crystal, space group, case, functional, remark, result
the aqueous cleavage of the Si-Si bond of Si(OH)3-SiH3 (a cluster model of silicon) by water (helped by F⁻), -, "3 further explicit waters, etchant at 1 mol/L, associative path", ωB97M-V/SMD//B3LYP-D4, this method missed its lab check, ΔE_elec of the product complex vs. separated reactants -165.2 kJ mol⁻¹
amorphous indium-gallium oxide (1:5 In:Ga), -, "O atom (bonded to 1 In and 3 Ga; 2.61 Å from the defect) at an O vacancy holding one H (charge +1; as H on metal; the missing O was bonded to 1 In and 2 Ga; nearest metals Ga at 1.8 Å, In at 2.2 Å, Ga at 2.3 Å, Ga at 3.4 Å and Ga at 3.7 Å)", HSE06 on r2SCAN geometries, such values missed their lab check; a learned potential made the glass, nuclear quadrupole coupling constant C_Q of ¹⁷O 2.50 MHz
gas-phase reaction SiMe3Br → SiMe2Br + Me, -, -, ωB97M(2)//PBE0-D3(BJ), -, "bond dissociation enthalpy, ΔH_298 392.8 kJ mol⁻¹"
polar Pca2₁ phase of ZrO2 with 9.38 cat.% Y and 9.38 cat.% V, -, "zero pressure, one Zr26Y3V3O64 SQS", GGA-PBEsol, "not checked against measurements; the polar phase is strongly distorted; the cell is held, and may deform if free", mean optical dielectric constant 5.67
underdense amorphous InGaZnO4 of density 5.24 g/cm³, -, "Zn atom (bonded to 4 O; 2.38 Å from the defect) at an O vacancy holding two H (charge +2; as one H on metal and a hydroxyl; the missing O was bonded to 2 Ga and 1 Zn; nearest metals Ga at 1.8 Å, Zn at 2.0 Å, Ga at 2.7 Å, Zn at 3.1 Å and Zn at 3.6 Å)", r²SCAN, "not checked against measurements; a learned potential made the glass; without the cell's charged background, about 0.2 eV higher per unit of positive charge; with the core hole its sign may differ", "initial-state Zn 1s core-level binding energy shift relative to the Zn average in the defect-free film 0.31 eV; Zn 1s binding energy shift without final-state effects, relative to the same atom in the absence of the defect 0.69 eV"
4H-silicon carbide, P6_3mc, "O in an interstitial position complexed with N in an interstitial position, 4H polytype, charge 0, spin 1/2, about Cs symmetry, nucleus: Si with 1 N at 1.72 Å and 3 C at 1.84 to 1.88 Å, 1.72 Å from the atom with the most spin", r2SCAN on HSE06 geometries, this charge is never the stable one; the isotropic part lacks core polarization, Si-29 contact hyperfine constant 14.0 MHz; silicon-29 dipolar hyperfine coupling constant (A∥ − A_iso)/2 -0.10 MHz
amorphous indium gallium zinc oxide with an atomic ratio of In:Ga:Zn = 4:2:3, -, "O atom (bonded to 2 In and 2 Zn; 3.52 Å from the defect) at an O vacancy (charge 0; the missing O was bonded to 3 In and 1 Zn; nearest metals In at 1.8 Å, Zn at 1.8 Å, In at 2.5 Å, In at 3.1 Å and Zn at 3.6 Å)", LAK on r2SCAN geometries, such values missed their lab check; a learned potential made the glass, nuclear quadrupole coupling constant C_Q of ¹⁷O 2.94 MHz
B2H6 adsorbed on the W(110)(2×1)-O surface with O in threefold hollows at 1/2 ML, -, "molecular adsorption, coverage 0.88 nm⁻²", rev-vdW-DF2, "at best metastable, as a reacted form is lower in r2SCAN+rVV10", shortest H-W bond length between adsorbate and surface 2.15 angstrom
amorphous In-Ga-Zn oxide (In:Ga:Zn = 5:1:6), -, "O atom (bonded to 2 In, 1 Ga and 1 Zn at 2.02 to 2.22 Å), defect-free, quenched sample 1", HSE06 on r2SCAN geometries, such values missed their lab check; a learned potential made the glass, nuclear quadrupole coupling constant C_Q of ¹⁷O -2.26 MHz
titanium nitride, Fm-3m, "isolated 1.8 nm thick (110) slab, number of atomic layers N = 12", RPBE on rescaled r2SCAN geometries, functionals differ widely on its moments, maximum atomic magnetic moment 0.00 Bohr magnetons
"aqueous conversion of [Pb(C6H4N3)(H2O)5]⁺ (roughly pentagonal pyramidal, singlet, ligand bound by 1 ring N) to [Pb(C6H4N3)(H2O)3]⁺ (seesaw, singlet, ligand bound by 1 ring N)", -, "balanced by liquid water; ligand, in any protonation state: benzotriazole", LC-ωPBE-D3(BJ)/SMD//B3LYP-D4 with no outer waters, not checked against measurements, ΔG° at 25 °C -20.6 kJ mol⁻¹
"Cl2 on H-terminated Si0.5Ge0.5(100)-(2×1), with one H per dimer atom", -, "molecular adsorption, coverage 0.82 nm⁻²", rev-vdW-DF2//r2SCAN+rVV10, "not checked against measurements; one random arrangement of the alloy; at best metastable, as a reacted form is lower in r2SCAN+rVV10", binding energy to the surface (negative if bound) -0.33 eV
gaseous AlH(OH), -, name: hydrido(hydroxo)aluminium, binary-encounter-Bethe (BEB) theory on Hartree-Fock orbitals with an ωB97M-V threshold, not checked against measurements, Maxwellian electron-impact ionization rate coefficient at T_e = 2 eV 4.4e-16 m³/s; Maxwellian electron-impact ionization rate coefficient at T_e = 3 eV 2.4e-15 m³/s; Maxwellian electron-impact ionization rate coefficient at T_e = 5 eV 1.1e-14 m³/s; Maxwellian electron-impact ionization rate coefficient at T_e = 10 eV 4.6e-14 m³/s
TiAl, P4/mmm, "randomly placed Ti atoms on Al sites, 5.9 per 100 lattice sites, or 12% of the Al sites", GGA-PBEsol, -, closest Al···Al contact 2.78 angstrom; d_min(Al–Ti) 2.76 angstrom; closest Ti···Ti contact 2.72 angstrom
reaction of the OH⁻ anion with Si(OH)3–OSi(OH)3 (model compound for SiO2) that cleaves the Si–O linkage in water, -, "no further explicit waters, etchant at 1 mol/L, associative path", ωB97M-V/SMD//B3LYP-D4, "this method missed its lab check; with so few waters the separated reactants lie too high, so the etchant seems too reactive", "electronic energy change on forming the reactant complex from the isolated reactants -112.9 kJ mol⁻¹; electronic energy of the first saddle point (Si–O bond making with H transfer) relative to the separated-reactant asymptote -70.7 kJ mol⁻¹; electronic energy of the intermediate adduct with respect to the isolated reactants -106.1 kJ mol⁻¹; TS2 electronic energy (Si-O bond breaks, vs. free reactants) -79.7 kJ mol⁻¹; ΔE_elec of the product complex vs. separated reactants -100.3 kJ mol⁻¹"
Cl in hcp Ru at the symmetric tilt grain boundary with boundary plane (11-22) and rotation axis [1-100], -, 1 solute atom per 0.95 nm², RPBE, only its sign in r2SCAN was checked against measurements, "Δ(2γ_int) per solute atom in the Rice-Wang model, solute at its most stable site on either fracture surface (negative = embrittling) -5.57 eV"
Al self-diffusion along the Σ11 (332)[1-10] symmetric tilt grain boundary in fcc Al, -, -, RPBE, the same calculation in r2SCAN missed its lab check; may depend on the cell's width, activation energy in the easiest direction minus the bulk value -0.51 eV
gas-phase dissociative ionization e⁻ + MoCl4(NMe2) → MoCl3(NMe2) + Cl⁺ + 2 e⁻, -, -, r2SCAN-D4//ωB97X-D3(BJ), not checked against measurements, thermodynamic threshold energy at 0 K 15.61 eV
anatase-type TiO2 containing 2 oxygen vacancies and 4 Ti-site Al for every 12 formula units, -, "SG P1, 1 SQS cell, unstressed, ideal-anatase axes a ≤ b", GGA-PBEsol, the same calculation in PBEsol on the r2SCAN+rVV10 structure missed its lab check, optical relative permittivity parallel to a 4.83; ε_∞ along b 4.48; high-frequency dielectric constant along c 4.79
germanium, Fd-3m, "four-layer hexagonal inclusion on (111), both faces combined, in a supercell with a 53 Å repeat", HSE06 on r2SCAN geometries, not checked against measurements, calculated BGN 0.258 eV; valence band edge shift with respect to the perfect crystal 0.088 eV; CBM shift relative to the perfect crystal -0.170 eV; calculated E_g without the fault 0.752 eV
"layered hexagonal GaN doped with 16.7 cat% In, held flat", -, "zero pressure, one Ga40In8N48 SQS", GGA-PBEsol, not checked against measurements, a 3.372 angstrom; c-axis length 4.797 angstrom
amorphous In-Ga-Zn oxide (In:Ga:Zn = 1:3:2), -, "O atom (bonded to 2 Ga and 1 Zn; 3.11 Å from the defect) at interstitial H (charge -1; as H on metal; nearest metals In at 1.8 Å, Zn at 2.0 Å, In at 2.8 Å, Ga at 2.9 Å and Zn at 3.2 Å)", LAK on r2SCAN geometries, such values missed their lab check; a learned potential made the glass; usually not the lowest form at this charge, nuclear quadrupole coupling constant C_Q of ¹⁷O 4.02 MHz
gas-phase dissociative electron attachment e⁻ + GaEt2Cl → GaEtCl + C2H5⁻, -, -, B2GP-PLYP-D3(BJ)//ωB97X-D3(BJ), not checked against measurements, thermodynamic threshold energy at 0 K 3.25 eV
a-InGaZnO (In:Ga:Zn = 4:1:1) with one O atom replaced by N, -, "at an O site with original In–O bond lengths of 2.08, 2.12 and 2.13 Å", r²SCAN, "a learned potential made the glass; not checked against measurements, and a related check on crystals missed; one site in one model; in a larger cell the conduction band may take its electrons", (−/+) charge transition level above the VBM 1.09 eV